* TaHCp2(NH) adsorbed on N-terminated ε-TaN(10-11): rev-vdW-DF2 intramolecular Ta–H bond length of the adsorbed species 2.09 angstrom